Calculated properties

Formula & Symmetry & System & Method & Remark & Result \\
\hline
hydroxylated (101) face of α-cristobalite SiO$_2$ with 4.9 OH nm⁻² present as single silanols & - & band of the Si-O stretch of O bonded to In and Si (one mode per cell) at the reacting site after the step O-SiMe3* + InMe3 → O-InMe2* + SiMe4 (earlier: SiMe3(NMe2) binds at O-H and loses NMe2 as HNMe2), cell area 1.6 nm² & rev-vdW-DF2 & the product may have lower forms & bond length averaged over the stretching bonds 1.608 Å \\
wurtzite GaN & P63mc & B on Ga's site next to Ca on Ga's site, charge 0, spin 1/2, about Cs symmetry, nucleus: Ga with 4 N at 1.92 to 2.02 Å, 5.25 Å from the atom with the most spin, mean of 2 alike & HSE06 & the isotropic part lacks core polarization & principal value of A(⁶⁹Ga) closest to zero -7.13 MHz; gallium-69 hyperfine parameter along the principal axis of second-strongest coupling -9.13 MHz; largest-magnitude principal value of the ⁶⁹Ga hyperfine tensor -9.18 MHz \\
Si-I & - & substitutional aluminum next to interstitial oxygen, spin-polarized, total moment 1 μB at charge state 0 and 0 μB at charge state -1 & DD-r²SCAN + one-dimensional multiphonon theory with HSE06 coupling & one charge is never the lowest (negative U); from an extrapolated curve; other routes probably dominate; such values missed their lab check badly, and real capture can be far faster & electron trapping cross-section at room temperature, direct multiphonon mechanism, trap charge 0 before capture 6.1e-20 cm² \\
amorphous InGaZnO_x (In/Ga/Zn molar ratio 1/3/2) & - & Zn atom (bonded to 4 O; 3.36 Å from the defect) at interstitial H (charge -1; as H on metal; nearest metals Zn at 1.8 Å, In at 2.0 Å, Zn at 2.6 Å, Ga at 2.8 Å and Ga at 2.9 Å) & HSE06 on r²SCAN geometries & such values missed their lab check; a learned potential made the glass; usually not the lowest form at this charge & electric quadrupole interaction constant C_Q(⁶⁷Zn) 51.0 MHz \\
F-43m phase of AlSb with Zn-for-Al substitution at 6.25% of the Al positions (doping level 1.1×10²¹ cm⁻³) & - & periodically arranged neutral impurities, cell dimensions from r2SCAN+rVV10 for the undoped crystal, no spin-orbit interaction & TASK on r²SCAN geometries & not checked against measurements & depth of E$_F$ below the valence-band edge for rigid undoped-host bands with the same hole count 0.283 eV; rigid-band density of states at the Fermi level of the undoped host at the same hole concentration 5.9e+21 per eV per cm³ \\
Bi_3 adsorbed on 4H-SiC(0001) precovered with 1 ML of H (one atop each topmost Si) & - & most stable structure located, not reacted with the substrate & r²SCAN+rVV10 & this method missed its lab check; rests on an intact structure that is metastable against reacting with the surface & −E$_{form}$ per atom of the adsorbed cluster, relative to isolated adatoms (positive = stable) 1.45 eV; single-atom removal energy, referenced to an isolated adatom on the surface 2.16 eV \\
isolated tantalum adatom on the (0001) surface of ruthenium subjected to 3% tensile biaxial strain & - & - & transition-state theory on r²SCAN+rVV10 & not checked against measurements & single-path hopping rate in the most favourable direction at 25 °C 3400 s⁻¹; single-path hopping rate in the most favourable direction at 100 °C 200000 s⁻¹; single-path hopping rate in the most favourable direction at 250 °C 2e+07 s⁻¹; single-path hopping rate in the most favourable direction at 400 °C 2.6e+08 s⁻¹ \\
gas-phase ligand exchange Ru(Me-amd)2(CO)2 + Al(CH3)3 → Ru(Me-amd)(CH3)(CO)2 + Al(Me-amd)(CH3)2 & - & Me-amd: N,N'-dimethylacetamidinate & ωB97X-D3(BJ) (ωB97X-V for some structures) & - & reaction entropy ΔS$_r$ (298 K, 1 bar) 0.9 J/(mol K) \\